Simulation summary

| crystal | case | functional | remark | segregation energy to the free surface, referenced to a substitutional solute in bulk Ru, most favourable site on either fracture surface (negative favours segregation) [eV] |
|---|---|---|---|---|
| Mg at the (10-11)[1-210] symmetric tilt grain boundary in hcp Ru | one solute atom per 0.66 nm² | r2SCAN | not checked against measurements | -1.88 |